First-principles data

1. Cu in place of one Co atom 0.2 Å below the Al/Co-terminated CoAl(110) surface: rev-vdW-DF2 h_Cu above the clean-surface top atomic plane -0.05 Å, off-center displacement of Cu 0.16 Å, Cu–Al nearest-neighbour distance 2.51 Å, Cu–Co nearest-neighbour distance 2.82 Å, Cu Bader charge -1.05 e, Δr_max (host atoms) 0.08 Å
2. Cu in place of one Ni atom in the top plane of the ferromagnetic Ni(111) surface: rev-vdW-DF2 h_Cu above the clean-surface top atomic plane 0.12 Å, off-center displacement of Cu 0.12 Å, Cu–Ni nearest-neighbour distance 2.49 Å, Cu Bader charge 0.01 e, change in the slab's magnetic moment -0.9 μB, Δr_max (host atoms) 0.02 Å
3. Si-terminated tetragonal MoSi₂(112) surface with one Si atom at 0.5 Å depth replaced by Cu: rev-vdW-DF2 h_Cu above the clean-surface top atomic plane -0.23 Å, off-center displacement of Cu 0.26 Å, Cu–Si nearest-neighbour distance 2.33 Å, Cu–Mo nearest-neighbour distance 2.71 Å, Cu Bader charge -0.20 e, Δr_max (host atoms) 0.53 Å
4. substitutional Cu at a site 4.6 Å below the Mo(100) surface: rev-vdW-DF2 h_Cu above the clean-surface top atomic plane -4.62 Å, off-center displacement of Cu 0.02 Å, Cu–Mo nearest-neighbour distance 2.73 Å, Cu Bader charge -0.35 e, Δr_max (host atoms) 0.09 Å
5. Cu substituting for one Si atom at a depth of 3.8 Å in Co/Si-terminated CoSi₂(110): rev-vdW-DF2 h_Cu above the clean-surface top atomic plane -3.78 Å, off-center displacement of Cu 0.02 Å, Cu–Co nearest-neighbour distance 2.37 Å, Cu–Si nearest-neighbour distance 2.62 Å, Cu Bader charge 0.06 e, Δr_max (host atoms) 0.10 Å
6. Cu in place of one Si atom 4.2 Å below the Si-terminated MnP-type RhSi(011) surface, axes b < a < c: rev-vdW-DF2 h_Cu above the clean-surface top atomic plane -4.25 Å, off-center displacement of Cu 0.14 Å, Cu–Rh nearest-neighbour distance 2.51 Å, Cu–Si nearest-neighbour distance 2.52 Å, Cu Bader charge 0.06 e, Δr_max (host atoms) 0.20 Å
7. Cu_Al in IrAl(110) (Al/Ir-terminated, site depth 2.2 Å): rev-vdW-DF2 h_Cu above the clean-surface top atomic plane -2.30 Å, off-center displacement of Cu 0.06 Å, Cu–Ir nearest-neighbour distance 2.54 Å, Cu–Al nearest-neighbour distance 2.95 Å, Cu Bader charge 0.25 e, Δr_max (host atoms) 0.07 Å
8. substitutional Cu at the Ir site 3.5 Å below the Si-terminated IrSi(011) surface, unit cell with b < a < c: rev-vdW-DF2 h_Cu above the clean-surface top atomic plane -3.40 Å, off-center displacement of Cu 0.16 Å, Cu–Si nearest-neighbour distance 2.45 Å, Cu–Ir nearest-neighbour distance 2.72 Å, Cu Bader charge 0.07 e, Δr_max (host atoms) 0.25 Å
9. Cu substituting for one Sc atom at a depth of 2.6 Å in Al/Sc-terminated Al₃Sc(111): rev-vdW-DF2 h_Cu above the clean-surface top atomic plane -2.52 Å, off-center displacement of Cu 0.08 Å, Cu–Al nearest-neighbour distance 2.79 Å, Cu Bader charge -0.54 e, Δr_max (host atoms) 0.13 Å
10. Cu_Al in Al₃Ta(110) (Al-terminated, top-plane site): rev-vdW-DF2 h_Cu above the clean-surface top atomic plane -0.14 Å, off-center displacement of Cu 0.14 Å, Cu–Al nearest-neighbour distance 2.45 Å, Cu–Ta nearest-neighbour distance 2.82 Å, Cu Bader charge -0.94 e, Δr_max (host atoms) 0.12 Å
11. substitutional Cu at a site 2.3 Å below the Pd(111) surface: rev-vdW-DF2 h_Cu above the clean-surface top atomic plane -2.27 Å, off-center displacement of Cu 0.01 Å, Cu–Pd nearest-neighbour distance 2.72 Å, Cu Bader charge 0.30 e, Δr_max (host atoms) 0.06 Å
12. substitutional Cu at the Ti site 1.3 Å below the Al-terminated γ-TiAl(110) surface, Miller indices refer to the four-atom cell: rev-vdW-DF2 h_Cu above the clean-surface top atomic plane -1.11 Å, off-center displacement of Cu 0.21 Å, Cu–Al nearest-neighbour distance 2.63 Å, Cu–Ti nearest-neighbour distance 2.80 Å, Cu Bader charge -0.97 e, Δr_max (host atoms) 0.12 Å
13. Cu in place of one Ta atom 3.3 Å below the Si-terminated TaSi2(10-12) surface: rev-vdW-DF2 h_Cu above the clean-surface top atomic plane -3.54 Å, off-center displacement of Cu 0.30 Å, Cu–Si nearest-neighbour distance 2.49 Å, Cu–Ta nearest-neighbour distance 2.98 Å, Cu Bader charge -0.06 e, Δr_max (host atoms) 0.36 Å
14. Cu_Ni in NiSi(111) (Ni/Si-terminated, site depth 0.5 Å), unit cell with b < a < c: rev-vdW-DF2 h_Cu above the clean-surface top atomic plane -0.44 Å, off-center displacement of Cu 0.10 Å, Cu–Si nearest-neighbour distance 2.37 Å, Cu–Ni nearest-neighbour distance 2.58 Å, Cu Bader charge -0.15 e, Δr_max (host atoms) 0.22 Å
15. one copper atom incorporated at the ruthenium lattice site 4.2 Å below the ruthenium/silicon-terminated (110) surface of RuSi with the CsCl-type structure: rev-vdW-DF2 h_Cu above the clean-surface top atomic plane -4.24 Å, off-center displacement of Cu 0.00 Å, Cu–Si nearest-neighbour distance 2.57 Å, Cu–Ru nearest-neighbour distance 2.81 Å, Cu Bader charge -0.01 e, Δr_max (host atoms) 0.09 Å